Calculated properties

Si3N4/Al0.25Ga0.75N structure with polar interfaces, N dangling bond (backed by three Ga) (charge 0; spin moment 1 μB; 1.0 Å into the Al0.25Ga0.75N from the interface at the N face (000-1) of Al0.25Ga0.75N; nearest its centre are N at 0.0 Å, Ga at 1.9 Å and Ga at 1.9 Å) in a stack by PBEsol on HSE06 geometries (remark: atoms' shifts narrowly missed their lab check; one small model of the interface) -> initial-state N 1s binding-energy shift caused by the defect (one atom 0.0 Å from the defect's centre) 0.13 eV, initial-state Ga 2p binding-energy shift caused by the defect (mean over 3 atoms 1.9 Å from the defect's centre) -0.17 eV, initial-state N 1s binding-energy shift caused by the defect (one atom 2.9 Å from the defect's centre) -0.05 eV, initial-state Ga 2p binding-energy shift caused by the defect (one atom 2.9 Å from the defect's centre) -0.09 eV, initial-state N 1s binding-energy shift caused by the defect (mean over 2 atoms 3.0 Å from the defect's centre) -0.06 eV, initial-state N 1s binding-energy shift caused by the defect (one atom 3.1 Å from the defect's centre, the lower in value of 2 sorts there) -0.07 eV
cubic GaAs, As_Ga–H_i complex, +1 charge state, C_3v configuration by DFT-r2SCAN -> bond length H-As (at the defect, 64-site cell, one k-point) 1.532 Å, net spin moment 0 μB
the reaction RuCl4* + H* → RuCl3* + HCl* on Al/Ru-terminated RuAl(110) by RPBE//rev-vdW-DF2 (remark: only an estimate, as no saddle converged) -> activation barrier from the separately adsorbed reactants 2.25 eV
Na at an Zr site in a-Zr41Si11N48, averaged over the different sites by RPBE on r²SCAN geometries (remark: not checked against measurements; a learned potential made the glass) -> substitution energy (against bulk Na and bulk Zr) 2.53 eV